Simulation summary

With r2SCAN meta-GGA, we obtain for InTa2Ti2 (space group I4/mmm) an average Bader charge of Ti of 0.95 e, an average Bader charge of Ta of -0.46 e and an average Bader charge of In of -0.97 e.
With r2SCAN+rVV10, we obtain for AlSr11Sb9 (space group Iba2) an average Bader charge of Sr of 1.38 e, an average Bader charge of Al of 1.31 e and an average Bader charge of Sb of -1.83 e.
Calculations on CeUH2Cl4 (space group P-6m2) with r2SCAN+rVV10 yield an average Bader charge of Ce of 1.96 e, an average Bader charge of U of 2.01 e, an average Bader charge of H of -0.58 e and an average Bader charge of Cl of -0.70 e.
Calculations on Cu2CdO4 (space group I41/a) with r2SCAN meta-GGA yield an average Bader charge of Cu of 1.26 e, an average Bader charge of Cd of 1.40 e and an average Bader charge of O of -0.98 e.
Calculations on Cu2Ni2Ca3P4 (space group P-3m1) with r2SCAN meta-GGA yield an average Bader charge of Ca of 1.42 e, an average Bader charge of Ni of 0.12 e, an average Bader charge of Cu of -0.12 e and an average Bader charge of P of -1.06 e.
Calculations on CuAg2NaCl5 (space group Cmc21) with r2SCAN+U+rVV10 yield an average Bader charge of Na of 0.88 e, an average Bader charge of Ag of 0.65 e, an average Bader charge of Cu of 0.91 e and an average Bader charge of Cl of -0.62 e.
Calculations on WErC2 (space group Pnma) with r2SCAN meta-GGA yield an average Bader charge of Er of 1.76 e, an average Bader charge of W of 1.61 e and an average Bader charge of C of -1.68 e.
With r2SCAN meta-GGA, we obtain for double half-Heusler NiFeTi2Sb2 (space group I-42d) an average Bader charge of Ti of 1.35 e, an average Bader charge of Fe of -0.84 e, an average Bader charge of Ni of -0.91 e and an average Bader charge of Sb of -0.47 e.
With r2SCAN meta-GGA, we obtain for PtSc2Se (space group Cmcm) an average Bader charge of Sc of 1.67 e, an average Bader charge of Pt of -1.90 e and an average Bader charge of Se of -1.43 e.
Calculations on Ca3Pd2Sb2 (space group Pbcm) with r2SCAN meta-GGA yield an average Bader charge of Ca of 1.38 e, an average Bader charge of Pd of -0.93 e and an average Bader charge of Sb of -1.14 e.
Calculations on C32H22F2N6NiS4 (space group P-1) with r2SCAN+rVV10 yield an average Bader charge of Ni of 0.56 e, an average Bader charge of C of 0.21 e, an average Bader charge of N of -1.31 e, an average Bader charge of H of 0.11 e, an average Bader charge of S of -0.08 e and an average Bader charge of F of -0.69 e.
With r2SCAN meta-GGA, we obtain for Al6Ca4PoO12 (space group I-43m) an average Bader charge of Ca of 1.60 e, an average Bader charge of Al of 2.57 e, an average Bader charge of Po of -1.45 e and an average Bader charge of O of -1.70 e.
With r2SCAN meta-GGA, we obtain for MoNpC2 (space group Pnma) an average Bader charge of Np of 1.75 e, an average Bader charge of Mo of 1.31 e and an average Bader charge of C of -1.53 e.
Calculations on PbPuAs2O8 (space group C2/m) with r2SCAN meta-GGA yield an average Bader charge of Pb of 1.55 e, an average Bader charge of Pu of 2.58 e, an average Bader charge of As of 2.82 e and an average Bader charge of O of -1.22 e.
With r2SCAN meta-GGA, we obtain for Ni4TiHf2As4 (space group Pm) an average Bader charge of Hf of 1.66 e, an average Bader charge of Ti of 1.42 e, an average Bader charge of Ni of -0.22 e and an average Bader charge of As of -0.96 e.
Calculations on In2GeTe6 (space group C2/c) with r2SCAN+rVV10 yield an average Bader charge of In of 0.80 e, an average Bader charge of Ge of 0.45 e and an average Bader charge of Te of -0.34 e.
Calculations on V2ZnBaO7 (space group P21/c) with r2SCAN meta-GGA yield an average Bader charge of Ba of 1.69 e, an average Bader charge of Zn of 1.43 e, an average Bader charge of V of 2.24 e and an average Bader charge of O of -1.09 e.
With r2SCAN meta-GGA, we obtain for LaRhGa5 (space group P4/mmm) an average Bader charge of La of 1.26 e, an average Bader charge of Rh of -1.04 e and an average Bader charge of Ga of -0.04 e.
Calculations on Ti2Te2S (space group P21/m) with r2SCAN meta-GGA yield an average Bader charge of Ti of 1.50 e, an average Bader charge of Te of -0.87 e and an average Bader charge of S of -1.26 e.
Calculations on Al3NiSc2 (space group P63/mmc) with r2SCAN meta-GGA yield an average Bader charge of Sc of 1.40 e, an average Bader charge of Ni of -2.41 e and an average Bader charge of Al of -0.13 e.
Calculations on PdNi3TiHf2As4 (space group Pm) with r2SCAN meta-GGA yield an average Bader charge of Hf of 1.71 e, an average Bader charge of Ti of 1.42 e, an average Bader charge of Ni of -0.20 e, an average Bader charge of Pd of -0.45 e and an average Bader charge of As of -0.95 e.
Calculations on AlGa2Sr2 (space group C2/m) with r2SCAN meta-GGA yield an average Bader charge of Sr of 1.29 e, an average Bader charge of Ga of -1.39 e and an average Bader charge of Al of 0.20 e.
With r2SCAN meta-GGA, we obtain for MnCaN2 (space group Pnma) an average Bader charge of Ca of 1.50 e, an average Bader charge of Mn of 1.35 e and an average Bader charge of N of -1.42 e.
Calculations on Rb2Sc2As2O (space group I4/mmm) with r2SCAN+rVV10 yield an average Bader charge of Rb of 0.72 e, an average Bader charge of Sc of 1.76 e, an average Bader charge of As of -1.76 e and an average Bader charge of O of -1.45 e.